{"compound": "Zn-Sn compound Zn₅Sn", "space_group": "R32, rhombohedral", "method": "optB88-vdW", "remark": "doubtful: it includes the strain energy of another functional's geometry", "heat of formation [eV per atom]": 0.11}
{"compound": "yttrium scandium aluminum nitride (YScAl₂N₄)", "space_group": "R-3m, rhombohedral", "method": "rVV10", "remark": "doubtful: it includes the strain energy of another functional's geometry", "heat of formation [eV per atom]": -1.44}